Computed values

r2SCAN+rVV10 predicts that (cyclopentadienyl)tris(dimethylamido)hafnium adsorbed on a full inhibitor layer of octylphosphonic acid (bound by OctPO3H2 + OH* → PC8H17O3* + H* + H2O; 5.0 per nm²) on amorphous HfO2 surface bearing 6.7 OH groups per nm² (1.19 nm² cell) (remark: not checked against measurements; one patch of a glass that a learned potential made; the reference layer relaxed to a lower form) has a molecular adsorption energy, E(surface + molecule) − E(surface) − E(molecule) of -0.63 eV.
RPBE//r2SCAN+rVV10 gives H2 adsorbed on a full inhibitor layer of thiophene (bound by thiophene → C4H3S* + ½ H2; 3.9 per nm²) on clean TiN (100) facet (1.78 nm² cell) (remark: r2SCAN+rVV10 missed its lab check on layers' densities and losses) a molecular adsorption energy, E(surface + molecule) − E(surface) − E(molecule) of 0.00 eV.
ωB97M-V//r2SCAN+rVV10 gives MoO2Cl2 adsorbed on a full inhibitor layer of butylsilane (bound by SiH3(nBu) + H* → SiC4H11* + H2; 2.7 per nm²) on amorphous Al2O3 with 7.2 OH per nm² (1.11 nm² cell) (remark: not checked against measurements; one patch of a glass that a learned potential made; the slab has a lower form) a molecular adsorption energy, E(surface + molecule) − E(surface) − E(molecule) of -0.83 eV.
r2SCAN+rVV10 gives HfCl4 adsorbed on a full inhibitor layer of butylsilane (bound by SiH3(nBu) → SiC4H11* + ½ H2; 6.1 per nm²) on bare (111) face of copper (1.48 nm² cell) (remark: not checked against measurements) a molecular adsorption energy, E(surface + molecule) − E(surface) − E(molecule) of -0.30 eV.
r2SCAN+rVV10 predicts that MoF6 adsorbed on a full inhibitor layer of butanethiol (bound by BuSH → C4H9S* + ½ H2; 6.1 per nm²) on bare W(110) (1.48 nm² cell) (remark: not checked against measurements; the adsorbed precursor is ionized, so this holds only at about one per cell) has a molecular adsorption energy, E(surface + molecule) − E(surface) − E(molecule) of -1.67 eV.
rev-vdW-DF2//r2SCAN+rVV10 gives (cyclopentadienyl)tris(dimethylamido)hafnium adsorbed on a full inhibitor layer of butyl(dimethylamino)dimethylsilane (bound by SiMe2(nBu)(NMe2) → SiC8H20N* + ½ H2; 1.9 per nm²), less one molecule per cell, on bare (0001) face of ruthenium (1.57 nm² cell) (remark: not checked against measurements) a molecular adsorption energy, E(surface + molecule) − E(surface) − E(molecule) of -1.61 eV.
r2SCAN+rVV10 predicts that MoO2Cl2 adsorbed on a full inhibitor layer of phenylphosphonic acid (bound by PhPO3H2 + OH* → PC6H6O3* + H2O; 3.4 per nm²), less one molecule per cell, on amorphous SiO2 with 4.1 OH per nm² (1.45 nm² cell) (remark: not checked against measurements; one patch of a glass that a learned potential made; the slab has a lower form) has a molecular adsorption energy, E(surface + molecule) − E(surface) − E(molecule) of -1.38 eV.
rev-vdW-DF2//r2SCAN+rVV10 predicts that H2 adsorbed on β-Si3N4(0001) with 6.0 OH and 6.0 NH per nm², carrying the product of O-H* + Mo(NMe2)4 → O-Mo(NMe2)3* + HNMe2 (1.50 nm² cell) (remark: not checked against measurements; a bond of the adsorbed molecule is much longer than in the gas; the precursor's own reaction is doubtful; the slab has a lower form) has a molecular adsorption energy, E(surface + molecule) − E(surface) − E(molecule) of 0.00 eV.